Compound; Case; Method; Remark; ⁶⁷Zn isotropic hyperfine parameter A_iso [MHz]; ⁶⁷Zn hyperfine principal value (smallest in magnitude) [MHz]; Principal value of A(⁶⁷Zn) with the second-largest magnitude [MHz]; Largest-magnitude ⁶⁷Zn A-tensor principal component [MHz]
amorphous Ga-Zn mixed oxide with a molar Ga-to-Zn ratio of 2:1; "Zn atom (neighbours O at 1.86, 1.88 and 1.91 Å; nearest metal Ga at 3.10 Å; 2.3 Å from the defect) at an O vacancy (charge +1; the missing O was bonded to 2 Ga and 1 Zn; nearest metals Ga at 1.7 Å, Zn at 2.3 Å, Ga at 3.1 Å, Ga at 3.3 Å and Ga at 3.4 Å)"; HSE06 on r²SCAN geometries; "not checked against measurements; a learned potential made the glass; it may ionize in a larger cell; the isotropic part lacks core polarization; this form is never the stable one in HSE06"; 13.0; 11.0; 12.0; 16.1